Computed values

compound  space group  case  functional  remark  result
Ti2AlC  P63/mmc, hexagonal  aluminum-site beryllium  RPBE on r2SCAN geometries  not checked against measurements  solution energy (against bulk Be and bulk Al) 1.54 eV
(001)-(2×1) surface of Si0.75Ge0.25, hydrogen-terminated away from the reaction site  -  reaction Ge2H6(g) → GeH3* + GeH3* (dissociative adsorption) at the two atoms of one dimer (bare Si and bare Si), cell cross-section 2.41 nm² parallel to the surface  transition-state theory on rev-vdW-DF2//r2SCAN+rVV10  r2SCAN+rVV10 missed its lab check on barriers; a lower path may exist; a structure isn't fully relaxed; one random arrangement of the alloy  log10 of the rate constant of crossing the barrier in s⁻¹ (from the adsorbed state, 800 °C) 9.6; log10 of the rate constant of crossing the barrier in s⁻¹ (from the adsorbed state, 1000 °C) 10.2